With AM05, we obtain for SrCaPtAu [C2, No. 5] a volume per atom of 25.1 Å^3/atom. Calculations on LaIrH₆ [R3̄m, No. 166] ((112̄0) plane strained biaxially by +1.2%) with r2SCAN yield a static k value of 29.0. With PET-OMAD-S (machine-learned potential), we obtain for SnGe₅C₂ [R3m, No. 160] (remark: without LO-TO splitting) a highest Γ-point phonon frequency of 810 1/cm. Calculations on LaRhSn₃ [I4mm, No. 107] with PET-OMAD-S (machine-learned potential) yield a modulus of rigidity (Hill average) of 12.43 GPa, a Young's modulus (Voigt–Reuss–Hill average) of 35.48 GPa, a stiffness matrix element C11 of 111.5 GPa, a stiffness matrix element C12 of 66.27 GPa, a stiffness matrix element C13 of 62.81 GPa and a stiffness matrix element C33 of 121.6 GPa. With PBE0, we obtain for CaZn7O8 [P3m1] a calculated bandgap of 3.50 eV. Calculations on K2O [P42/mnm] with r2SCAN yield an electron effective mass m* of 0.42 mₑ. With HSE06+D3(BJ), we obtain for alpha-As₂Se₃ (remark: without LO-TO splitting) a highest Γ-point phonon frequency of 293 1/cm. With TM, we obtain for RhAg5 [P4/mmm] a magnetic moment of 0.11 μB/atom.